Computed values

When WReS$_3$Se (P3m1) is calculated with GGA-PBE, the magnetic moment is 0.00 μB/atom.

When a P$_\text{O}$ center (next to 2 Cd and 4 Mg) in ZnCdMg$_2$O$_4$ (P4/mmm) (site fraction 1/16) is calculated with HSEsol (remark: doubtful), the calculated largest energy gap near the Fermi level is 0.273 eV.

When Pb₃SSeTe (No. 156) is calculated with GGA-PBE (remark: doubtful), the hole effective mass m$_h$* harmonically averaged over directions is 0.138 mₑ.

We ran PBE+D3(BJ) on a (11$\bar{2}$0)-oriented Al$_2$PAs surface (R3m) (4.0 Å thick) and found that its electron affinity χ is 3.73 eV.

We ran GGA-PBEsol on B substituting for C in Cr3TaCN3 (P3m1) (1 in 4) and found that its electronic DOS in a window of about ±0.4 eV centered on the Fermi energy is 0.506 states/eV per atom.

When ZrHf$_3$CN$_3$ (R3m) is calculated with r²SCAN, the electronic DOS in a window of about ±0.2 eV centered on the Fermi energy is 0.276 states/eV per atom.

When the (100) surface of HfZrO$_4$ (HZO) (P2$_1$) (10.1 Å thick) is calculated with HSE06, the calculated E$_g$^dir is 4.957 eV.

When Cd$_2$Mg$_2$TeSe$_3$ (C2) is calculated with GGA-PBEsol, the volumetric mass density is 4.617 g/cm³, the mean nearest-neighbour (NN) spacing is 2.613 Å, the lattice parameter along the a axis is 13.69 Å, the unit-cell parameter b is 6.120 Å, the c is 6.117 Å and the lattice parameter β (conventional cell) is 116.4 degrees.

When Ir$_3$Sr$_2$O$_8$ (R$\bar{3}$m) is calculated with SevenNet-0 (machine-learned potential), the c$_{44}$ is 22.29 GPa and the highest Gamma-point phonon wavenumber of the calculated cell is 529.8 cm-1.

We ran vdW-DF-cx on a (110)-oriented FeRu surface (Pm$\bar{3}$m) (10.5 Å thick) (remark: doubtful: it includes the strain energy of another functional's geometry) and found that its surface energy γ is 2.92 J/m².

When a neutral Va$_\text{Ti}$ center (site 1 of 3) in Pt$_4$Ti$_4$Ge$_3$Si (Amm2) (vs. pure elements, 24 atoms/cell) is calculated with PET-OMat-S (machine-learned potential), the formation enthalpy is 3.80 eV.

When a two-dimensional crystal of As$_2$Se$_3$ (arsenic triselenide) (C2/m) (1-layer) is calculated with rev-vdW-DF2, the electron affinity χ is 4.46 eV.

When a (0001) slab of WSi$_2$ (tungsten disilicide) (thickness of about 9 Å, with substitution of the outermost Si by Sn) is calculated with HSE06+D3(BJ)-ATM, the calculated bandgap energy is 0.00 eV.

When the (10-10) surface of TaNbC2 (P-3m1) (10.8 Å film) is calculated with GGA-PBE, the electron work function is 4.69 eV.

When a (110)-oriented AlCrMo surface (I4mm) (8.7 Å thick) is calculated with SevenNet-l3i5 (machine-learned potential), the surface energy γ is 1.95 J/m².

We ran rev-vdW-DF2 on a two-dimensional crystal of ZrHfS$_4$ (C2/m) (1-layer) and found that its calculated E$_g$^dir is 1.140 eV.